Calculated properties

Task: estimate the r²SCAN result for Ag2NiSn in P4/nmm.
Answer: DOS near E_F (about ±0.4 eV) 0.439 states/eV per atom